At the HSE06@PBE level, Se substituting for S (next to 3 Sn) in rhombohedral S8 Sn3 Zr1 (space group No. 166) (substituted fraction x = 1/16) shows a calculated largest energy gap near the Fermi level of 1.396 eV and a calculated HOMO-LUMO gap of 1.396 eV.